## NbHf2Se2Te4 in P3m1, (0001) biaxial strain, ε = +3%
MN12-SX results
calculated band gap: 0.00 eV

## NbZr3Se6Te2 in P3m1, on the lattice of NbMo3Se6Te2
HSE06+D3(BJ) results
calculated band gap: 0.00 eV

## VSe in Cmcm, uniaxial strain ε = +1.5% along [010]
DFT-HSE06 results
calculated band gap: 2.26 eV

## Ni3PdFeMn3 in P4mm
DFT-r2SCAN results
calculated band gap: 0.00 eV